1. adsorbed Co(CH$_3$CH(CH$_3$)NC(CH$_2$)NCH(CH$_3$)CH$_3$) fragment on the mixed Co–Si-terminated (110) facet of CoSi$_2$: r2SCAN+rVV10//rev-vdW-DF2 (remark: the same calculation in rev-vdW-DF2 missed its lab check) formation energy (against Co(s), CH4(g), NH3(g) and H2(g)) 5.85 eV
2. one Cr adatom on freestanding intact graphene with the in-plane lattice expanded by 2% biaxially: HSE06+rVV10 on r2SCAN+rVV10 geometries (remark: not checked against measurements; assumes that the spin changes freely) barrier to pass through the sheet from where it lands 8.33 eV
3. Sn/Mo(211) (single adatom): transition-state theory on PBEsol with r2SCAN+rVV10's prefactor (remark: the same calculation in r2SCAN+rVV10 missed its lab check on barriers) rate per path of hopping in the second easiest direction (25 °C) 7.7e-17 s⁻¹, rate per path of hopping in the second easiest direction (100 °C) 4.2e-11 s⁻¹, rate per path of hopping in the second easiest direction (250 °C) 0.00015 s⁻¹, rate per path of hopping in the second easiest direction (400 °C) 0.62 s⁻¹
4. bare Si(001)-2×1, band of the Ge-H stretch of GeH bonded to three Si (one mode per cell) at the reacting site after the step SnH4(g) → SnH3* + H* (at neighbouring atoms of two dimers in one row (bare Ge and bare Ge)), in-plane cell area of 2.4 nm²: r2SCAN+rVV10 (remark: the product may have lower forms) mean length of the stretching bonds 1.542 Å, Cartesian force constant between the bond's two atoms (along the bond) 14.8 eV/Å²
5. ScAl7N8 (Cm), Pd on Al's site, an ordered alloy, on the 2a site with 4 N neighbours at a mean 1.91 Å, in the growth that favours it most, with chemical potentials relative to the elements of -0.13 eV for Pd and -2.23 eV for Al: r2SCAN with HSE06 band edges (remark: the host itself is unstable; the chemical potentials are unsure; not checked against measurements) formation energy with Fermi level at valence band top (charge +2) 2.52 eV, formation energy with Fermi level at valence band top (charge +1) 3.36 eV, formation energy with Fermi level at valence band top (charge 0) 4.94 eV, formation energy with Fermi level at valence band top (charge -1) 7.36 eV, formation energy with Fermi level at valence band top (charge -2) 10.75 eV, formation energy with Fermi level in mid gap 4.68 eV
6. hydroxylated monoclinic HfO$_2$(-111) slab carrying 2.3 bridging and 2.3 terminal OH groups per square nanometer, band of the O-H stretch of hydrogen-bonded OH bonded to two Hf (the higher in wavenumber of 2 such; one mode per cell) at the reacting site after the step O-H* + Si2Cl6 → O-Si(SiCl3)Cl2* + HCl (SiCl3 = trichlorosilyl), in-plane cell area of 1.3 nm²: r2SCAN+rVV10 (remark: such values missed their lab check in r2SCAN+rVV10; the product may have lower forms; rough for a hydrogen-bonded group) anharmonic wavenumber (Morse estimate) 3253 cm-1
7. tetragonal (P42/nmc) HfO2 with Al on 6.25% of the cation sites and Mo on 3.12% of the cation sites, stress-free, one quasi-random Hf29Al2MoO64 cell: PBEsol (remark: the same calculation in r2SCAN+rVV10 missed its lab check; the tetragonal cell is distorted, and is tetragonal only on average; functionals disagree widely) mean static permittivity (at fixed strain) 27.1, lowest principal static permittivity (at fixed strain) 17.9, middle principal static permittivity (at fixed strain) 28.4, highest principal static permittivity (at fixed strain) 34.9
8. HfSiO4 (I41/amd), P on Si's site next to a vacancy of Si, charge 0, C1 symmetry, local vibrational mode: the highest of 2, mainly a stretch of O-O: PBEsol at r2SCAN's lattice (remark: its lab check passed, but had no case like this; may lie within the host's longitudinal optical band) harmonic wavenumber 1156 cm-1
9. tetragonal (P42/nmc) ZrO$_2$ co-doped with 6.25 at.% Zn and 6.25 at.% W (cation basis), zero stress, one Zr$_{28}$Zn$_2$W$_2$O$_{64}$ special quasirandom structure (SQS): PBEsol (remark: not checked against measurements) shortest edge of the pseudocubic cell 5.060 Å, middle edge of the pseudocubic cell 5.064 Å, longest edge of the pseudocubic cell 5.221 Å
10. bilayer of GaSe-type Ga2SSe (S-Ga-Ga-Se from the bottom) on HfS2 in AbC AbbA stacking, stacking order: bottom → top, anions: uppercase, in-plane lattices: strained to match: LDA (remark: not checked against measurements) valence band maximum relative to the vacuum above -5.953 eV, conduction band minimum relative to the vacuum above -5.198 eV
11. Zn$_2$SnO$_4$ (P4$_1$22, no. 91), As substituting for Zn (AsZn), Wyckoff 4a site with 6 O neighbours, mean distance 2.13 Å, chemical potentials set to the elemental phases: rev-vdW-DF2 with HSE06 band edges (remark: an unsure finite-size correction; not checked against measurements) formation energy with Fermi level in mid gap 0.49 eV, most stable charge with Fermi level in mid gap 3 e
12. Ni monovacancy in a-Ni$_{50}$Ta$_{50}$, mean across local environments, one per site: PBEsol on r2SCAN geometries (remark: not checked against measurements; a learned potential made the glass; only 2 sites gave a value; sites were chosen for an easy hop of the host's atom) barrier for a neighbouring Ni atom to hop in 1.50 eV
13. GaAl7N8 (Cm), Pd on Al's site, an ordered alloy, on the 2a site with 4 N neighbours at a mean 1.90 Å, with the pure elements as reservoirs: HSE06 (remark: a hybrid suits this metal reservoir poorly; not checked against measurements) formation energy with Fermi level at valence band top (charge -2) 13.11 eV, formation energy with Fermi level at valence band top (charge -3) 17.45 eV
14. third transition state in the aqueous cleavage of the Si-H bond of SiH(CH3)2-H (a cluster model of hydrogen-rich SiC or SiCO) by OH⁻, 3 further explicit waters, etchant at 1 mol/L, associative path; at this point: H transfer: B3LYP-D4/C-PCM Si-H distance (bond to the leaving group) 3.403 Å, magnitude of the imaginary frequency 870 cm-1
15. HfO$_2$ (amorphous) contacted on both sides by Ti$_3$AlC(001), O atom (bonded to 2 Hf at 1.91 to 1.99 Å with an angle of 122°; 2.2 Å from the defect's centre; 2.3 Å into the amorphous HfO2 from the electrode's outer plane) at a Ti vacancy (in the electrode's outer plane) in a stack: LAK ΔSCF on r2SCAN geometries (remark: atoms' shifts narrowly missed their lab check; one small model of the interface; the stack's own moments are left out) core-level O 1s binding-energy shift (relative to the same atom without the defect) -0.38 eV
16. SiH$_3$SiH$_2$ adsorbed on silicon-terminated IrSi(011) (lattice axes b < a < c) with a precoverage of 8.9 Cl per nm², in-plane cell area 1.57 nm²: r2SCAN+rVV10//rev-vdW-DF2 (remark: the same calculation in rev-vdW-DF2 missed its lab check on clean surfaces; an adsorbate has partly split) change in adsorption energy from the clean surface (positive if weaker) 0.94 eV